DFT results

## (2×2)-O/Ru(0001) (0.25 ML, hcp hollow), C atom (bonded to 2 H and 2 C; one of 2 alike) of intact adsorbed 3-hexyne, coverage 0.99 × 10¹⁴ cm⁻²
r2SCAN ΔSCF on r2SCAN+rVV10 geometries results
remark: not checked against measurements
core-level C 1s binding-energy shift (relative to C bonded to 2 H and 2 C in gaseous hexyne, after adding the adsorbate-free surface's work function): -1.44 eV
initial-state part of the C 1s shift (relative to C bonded to 2 H and 2 C in gaseous hexyne, after adding the adsorbate-free surface's work function): 0.89 eV
final-state (screening) part of the C 1s shift (relative to C bonded to 2 H and 2 C in gaseous hexyne, after adding the adsorbate-free surface's work function): -2.33 eV

## clean RuAl(110), C atom (bonded to 3 H and B, and to Ru of the surface; one of 2 alike) of intact adsorbed BMe3, coverage 1.00 × 10¹⁴ cm⁻²
RPBE ΔSCF on r2SCAN+rVV10 geometries results
remark: not checked against measurements
core-level C 1s binding-energy shift (relative to C bonded to 3 H and B in gaseous BMe3, after adding the adsorbate-free surface's work function): -1.61 eV

## bare Ir(111) surface, C atom (in C6H14NSi; bonded to H, N and 2 C; one of 2 alike) of reacted SiH3(NiPr2) (split into C6H14NSi (on Ir) and 3 × H (on Ir)), coverage 0.98 × 10¹⁴ cm⁻²
RPBE ΔSCF on r2SCAN+rVV10 geometries results
remark: not checked against measurements; other products may be lower; the hole is probably overscreened in this small cell; a charge-transfer final state, so the main line may lie higher
core-level C 1s binding-energy shift (relative to C bonded to H, N and 2 C in gaseous SiH3(NiPr2), after adding the adsorbate-free surface's work function): 0.00 eV

## dried amorphous SiO2, with strained, exposed Si and 1.4 free OH per nm², C atom (in CH3AlCl; bonded to 3 H and Al) of reacted AlMe2Cl (split into CH3AlCl (on O) and CH3 (on Si)), coverage 0.69 per nm²
r2SCAN ΔSCF on r2SCAN+rVV10 geometries results
remark: not checked against measurements; one small patch, and a learned potential made the glass; the surface is metastable, as it has a lower form; other products may be lower
core-level C 1s binding-energy shift (relative to C bonded to 3 H and Al in gaseous AlMe2Cl): 0.11 eV
initial-state part of the C 1s shift (relative to C bonded to 3 H and Al in gaseous AlMe2Cl): 0.81 eV
final-state (screening) part of the C 1s shift (relative to C bonded to 3 H and Al in gaseous AlMe2Cl): -0.70 eV